AlGaZn2Zr2 (#187) / HSE06 / stiffness matrix element C33: 173.2 GPa / stiffness matrix element C44: 103.3 GPa / ν_VRH: 0.205 / vL (polycrystal): 5.899 km s⁻¹ / transverse acoustic velocity vT in polycrystalline form: 3.593 km s⁻¹ / θD from elastic constants: 456.0 K